With HSE06 hybrid DFT, we obtain for Hf0.5Zr0.5O2:Co (Pca2₁, 9.38% cation-site substitution, 4.69% of O sites vacant for charge balance) (σ = 0, single SQS configuration, Zr15Hf14Co3O61) (remark: not checked against measurements) a theoretical Eg (counting any defect levels) of 3.96 eV.
Calculations on polar orthorhombic (Pca21) Hf0.5Zr0.5O2 with Ga on 6.25% of the cation sites and F on 3.12% of the anion sites (stress-free, one quasi-random Hf15Zr15Ga2O62F2 cell, uniform polarization reversal with oxygen crossing the cation planes, through Pbcm) with HSE06 on r²SCAN+rVV10 geometries yield a theoretical Eg (at the transition state) of 5.66 eV.
Calculations on charge-compensated Gd/Ti co-doped polar orthorhombic HfO2 (Pca2_1) with Gd on 6.25% and Ti on 3.12% of cation sites and vacancies on 1.56% of O sites (zero stress, single Hf29Gd2TiO63 SQS cell, homogeneous polarization switching with polar and spacer layers interchanged) with HSE06 on r²SCAN+rVV10 geometries (remark: another path to the same state is lower; 4f levels left out) yield a theoretical Eg (at the transition state) of 4.86 eV.
Calculations on rock-salt-structured MgO with Mg-site Be substitution (3 in 16 f.u.) (most stable configuration found, cell and ions fully relaxed, Cm symmetry) with HSE06 on r²SCAN+rVV10 geometries (remark: not checked against measurements) yield a theoretical Eg of 6.36 eV.
With r2SCAN meta-GGA, we obtain for antipolar orthorhombic Pbca HfO2 with a dysprosium cation fraction of 6.25% and a compensating oxygen-vacancy concentration of 1.56% of O sites (σ = 0, single SQS configuration, Hf30Dy2O63) (remark: not checked against measurements; 4f levels left out) a theoretical Eg (counting any defect levels) of 4.47 eV.
Calculations on tetragonal P42/nmc ZrO2 with Ti substituting 12.5% of the cations (coherent with the (001) plane of the polar phase at -2% biaxial strain, in its own most stable orientation, one SQS supercell (Zr28Ti4O64)) with r2SCAN meta-GGA (remark: not checked against measurements; the tetragonal cell is distorted, and is tetragonal only on average) yield a theoretical Eg (counting any defect levels) of 3.58 eV.
With HSE06 hybrid DFT, we obtain for monoclinic (P21/c) Hf0.5Zr0.5O2 with N on 9.38% of the anion sites and compensating vacancies on 4.69% of the O sites (stress-free, one quasi-random Hf16Zr16O55N6 cell) (remark: not checked against measurements) a theoretical Eg (counting any defect levels) of 4.66 eV.
With HSE06 on r²SCAN+rVV10 geometries, we obtain for antipolar orthorhombic (Pbca) Hf0.5Zr0.5O2 with Y on 6.25% of the cation sites, Ti on 3.12% of the cation sites and compensating vacancies on 1.56% of the O sites (stress-free, one quasi-random Zr15Hf14Y2TiO63 cell) (remark: not checked against measurements) a theoretical Eg (counting any defect levels) of 4.87 eV.
Calculations on Zr-doped monoclinic HfO2 (P21/c, 75% of cation sites) with the dopants successively filling adjacent cation planes perpendicular to the a axis of the polar phase (Zr24Hf8O64 supercell, zero stress) with HSE06 hybrid DFT yield a theoretical Eg (counting any defect levels) of 5.30 eV.
Calculations on rocksalt BaO (stress-free, space group Fm-3m) with HSE06 on r²SCAN+rVV10 geometries (remark: not checked against measurements) yield a theoretical Eg of 3.31 eV.
With HSE06 on r²SCAN+rVV10 geometries, we obtain for polar orthorhombic (Pca21) HfO2 with Pb on 3.12% of the cation sites and compensating vacancies on 1.56% of the O sites (stress-free, one quasi-random Hf31PbO63 cell, uniform polarization reversal with the polar and spacer layers swapping roles) (remark: another path to the same state is lower) a theoretical Eg (at the transition state) of 4.52 eV.
Calculations on a periodic (111) heterostructure of alternating SrTiO3 and CaHfO3 perovskite layers (2 and 2 cation planes in turn, stress-free, space group R3) with HSE06 on r²SCAN+rVV10 geometries (remark: not checked against measurements) yield a theoretical Eg of 4.65 eV.
With HSE06 on r²SCAN+rVV10 geometries, we obtain for zinc blende GaN with Zn on 16.7% of the cation sites and Zr on 16.7% of the cation sites (stress-free, one quasi-random Ga32Zn8Zr8N48 cell) (remark: this method missed its lab check) a theoretical Eg (counting any defect levels) of 2.85 eV.
Calculations on Al0.75Sc0.25N in the flat-layer P6_3/mmc-type hexagonal structure (planarity imposed), 16.7% of cation sites occupied by La (lattice-matched in plane to wurtzite (0001), biaxially strained by 0%, one SQS supercell (Al28Sc12La8N48)) with HSE06 on r²SCAN+rVV10 geometries (remark: this method missed its lab check) yield a theoretical Eg (counting any defect levels) of 2.57 eV.
Calculations on the P21/c monoclinic phase of HfO2 with Ti dopants occupying 12.5% of cation sites (coherent with the (001) plane of the polar phase at +2% biaxial strain, in its own most stable orientation, one SQS supercell (Hf28Ti4O64)) with r2SCAN meta-GGA (remark: not checked against measurements) yield a theoretical Eg (counting any defect levels) of 3.32 eV.
Calculations on HfO2 in the orthorhombic Pbcn structure with 6.25% In and 6.25% Ta substitution on the cation sublattice (σ = 0, single SQS configuration, Hf28In2Ta2O64) with r2SCAN meta-GGA (remark: not checked against measurements) yield a theoretical Eg (counting any defect levels) of 4.72 eV.
With r2SCAN meta-GGA, we obtain for tetragonal (P42/nmc) ZrO2 with La on 6.25% of the cation sites, compensating vacancies on 1.56% of the O sites and uncompensated vacancies on 3.12% of the O sites (stress-free, one quasi-random Zr30La2O61 cell) (remark: not checked against measurements) a theoretical Eg (counting any defect levels) of 1.20 eV.
With DFT (PBEsol), we obtain for polar orthorhombic (Pca21) HfO2 ((001) film at -1% biaxial strain) (remark: not checked against measurements) a theoretical Eg of 4.39 eV.
With HSE06 on r²SCAN+rVV10 geometries, we obtain for ZrO2:Ga (Pca2₁, 6.25% cation-site substitution, 1.56% of O sites vacant for charge balance) (zero stress, single Zr30Ga2O63 SQS, lowest-energy unconstrained switching path found, 32 f.u. reversed) a theoretical Eg (at the transition state) of 5.09 eV.
Calculations on tetragonal (P42/nmc) Hf0.5Zr0.5O2 with Mg on 9.38% of the cation sites and compensating vacancies on 4.69% of the O sites (stress-free, one quasi-random Zr15Hf14Mg3O61 cell) with r2SCAN meta-GGA (remark: not checked against measurements; the tetragonal cell is distorted, and is tetragonal only on average) yield a theoretical Eg (counting any defect levels) of 4.36 eV.
Calculations on wurtzite GaN containing 33.3 at.% yttrium relative to total cations (Ga32Y16N48 SQS (one configuration), (0001) film strained biaxially by +1%, homogeneous +P to -P or reverse switching through the layered hexagonal structure) with HSE06 on r²SCAN+rVV10 geometries yield a theoretical Eg (at the transition state) of 2.54 eV.
Calculations on wurtzite AlN co-doped with Zn (8.33% of cation sites) and Si (8.33% of cation sites) ((0001) film, equibiaxial strain +3%, one SQS realization (Al40Zn4Si4N48), lowest unconstrained path found for polarization switching in 48 f.u.) with HSE06 on r²SCAN+rVV10 geometries yield a theoretical Eg (at the transition state) of 4.08 eV.
Calculations on SrTiO3 (perovskite, 4 f.u. cell, 1 Mg in place of Sr) (stress-free, space group Pm) with HSE06 on r²SCAN+rVV10 geometries (remark: not checked against measurements) yield a theoretical Eg of 3.89 eV.
Calculations on t-Hf0.5Zr0.5O2:Mg (P42/nmc) with 3.12% Mg on the cation sublattice and 1.56% charge-compensating V_O on the O sublattice (coherent with the (111) plane of the polar phase at +2% biaxial strain, in its own most stable orientation, one SQS supercell (Zr16Hf15MgO63)) with r²SCAN+rVV10 (remark: not checked against measurements; the tetragonal cell is distorted, and is tetragonal only on average) yield a theoretical Eg (counting any defect levels) of 4.52 eV.
With DFT-LDA, we obtain for perovskite SrTiO3 with 1 Ti for Sr and 1 Sr vacancy in 8 formula units (lowest arrangement found, stress-free, space group Pm) (remark: not checked against measurements; functionals give different space groups) a theoretical Eg of 2.04 eV.
Calculations on non-polar orthorhombic (Pbcn) Hf0.5Zr0.5O2 with Lu on 3.12% of the cation sites and Ta on 3.12% of the cation sites (stress-free, one quasi-random Hf15Zr15LuTaO64 cell) with r2SCAN meta-GGA (remark: not checked against measurements) yield a theoretical Eg (counting any defect levels) of 4.69 eV.
With r2SCAN meta-GGA, we obtain for HfO2 (Pca2₁) doped with Te at 6.25% of the cation sublattice (σ = 0, single SQS configuration, Hf30Te2O64) (remark: not checked against measurements) a theoretical Eg (counting any defect levels) of 3.99 eV.
Calculations on rutile TiO2 ((110) film clamped to the lattice of IrO2, space group Cmm2) with DFT-LDA (remark: not checked against measurements) yield a theoretical Eg of 2.15 eV.
With HSE06 on r²SCAN+rVV10 geometries, we obtain for SrSnO3 (perovskite) (film orientation (001), biaxial strain +2%, space group Pnma (No. 62)) (remark: not checked against measurements) a theoretical Eg of 3.35 eV.
With r²SCAN+rVV10, we obtain for monoclinic (P21/c) ZrO2 with La on 6.25% of the cation sites and compensating vacancies on 1.56% of the O sites, with the dopants filling adjacent cation planes in turn, normal to the polar phase's b axis (stress-free, Zr30La2O63 cell) (remark: not checked against measurements) a theoretical Eg (counting any defect levels) of 3.91 eV.
With DFT-LDA, we obtain for Hf0.5Zr0.5O2:Al (Pca2₁, 6.25% cation-site substitution, 1.56% of O sites vacant for charge balance) (coherent with the (111) plane of the polar phase at 0% biaxial strain, in its own most stable orientation, one SQS supercell (Hf15Zr15Al2O63)) (remark: not checked against measurements) a theoretical Eg (counting any defect levels) of 3.62 eV.
With DD-PBE0 on r²SCAN+rVV10 geometries, we obtain for CaHfO3 (perovskite) (coherently strained (001) film, biaxial ε∥ = -1%, P21/m symmetry) (remark: not checked against measurements) a theoretical Eg of 6.69 eV.